Simulation summary

| formula | symmetry | method | spin moment of Eu [μB] |
|---|---|---|---|
| cubic EuTiO3 | - | optB86b-vdW | 6.61 |
| EuCd2P2 | P-3m1 | DFT (PBEsol) | 6.73 |